DFT (PBEsol) gives Gd4RbCs3Se8 in R-3m, rhombohedral a calculated density of 5.742 g/cm^3, a ⟨d_NN⟩ of 3.044 Å, a cell length a of 8.460 Å, a length of lattice vector c of 24.43 Å, a mean interatomic distance between rubidium and its 6 nearest neighbouring atoms of 3.502 Å and a mean interatomic distance between cesium and its 6 nearest neighbouring atoms of 3.514 Å.
vdW-DF-C09 predicts that neutral antisite silver on the arsenic sublattice (Ag_{As}) (site 1 of 2) in AgBa8As5 in I-4, tetragonal (28-atom cell, chemical potentials of the pure elements) (remark: doubtful: it includes the strain energy of another functional's geometry) has a formation energy E_f of 3.11 eV.
HISS+SOC gives MgScCu2Ga2 in P-3m1 a DOS within ~0.2 eV of E_F of 0.319 states/eV per atom.
HSE12s predicts that niobium replacing titanium (Nb_{Ti}) (14-fold site) in Ga2Ti6C in P-62m, hexagonal (substitution level 1/18) has a DOS within ~0.4 eV of E_F of 0.475 states/eV per atom.
DFT (r2SCAN) predicts that the (100) surface of CaAlSiN3 in P21 (9.8 Å film) has a CBM depth below vacuum of 1.07 eV.
DFT (r2SCAN) predicts that the neutral hafnium self-interstitial (Hf_{i}) in Ga3Pt4HfCa2 in P-4m2, tetragonal (30-atom cell, chemical potentials of the pure elements) has a formation energy E_f of 2.66 eV.
DFT (r2SCAN) predicts that the (100) surface of InPS2Se2 in C2 (8.8 Å film) (remark: doubtful: it includes the strain energy of another functional's geometry) has a specific surface energy of 0.35 J/m².
hybrid DFT (HSE06) predicts that zirconium replacing scandium (Zr_{Sc}) in C14 Laves phase Tc2Sc (substitution level 1/12) has an energy of substitution of -0.37 eV.
hybrid DFT (HSE06) predicts that HgZnS2 in Pmn21 has a volume of 22.7 Å3/atom.
SevenNet-0 (machine-learned potential) gives PdLaAs in Cmcm, orthorhombic a bulk elastic modulus of 88 GPa.
DFT (r2SCAN) gives a (010)-oriented CuAg5 surface in Amm2, orthorhombic (4.2 Å slab) a specific surface energy of 1.10 J/m².
DFT (LDA) predicts that MoWO6 in Pm, monoclinic (remark: doubtful: it includes the strain energy of another functional's geometry) has a formation energy of -2.35 eV per atom.
PET-OMat-S (machine-learned potential) gives Ga3Al5P2Sb6 in Pm, monoclinic a volume of 27.8 Å3/atom.
DFT (PBEsol) predicts that a (010)-oriented AlGa2BAs4 surface in Cm, monoclinic (9.6 Å slab) has a CBM depth below vacuum of 4.46 eV.
PET-MAD-S 1.6 (machine-learned potential) gives MoWTa4 in P4/mmm, tetragonal a C44 of 72.81 GPa, an isotropic Poisson ratio (VRH) of 0.320, an isotropic aggregate V_P of 3.979 km/s, a transverse sound velocity v_t of the polycrystalline aggregate of 2.047 km/s and a Θ_D (elastic) of 263.9 K.
hybrid DFT (HSE06) gives a neutral Ca vacancy in SrCaIr2Si2 in P4mm (24-atom cell, from the pure elements) (remark: doubtful: it includes the strain energy of another functional's geometry) a formation energy E_f of 2.29 eV.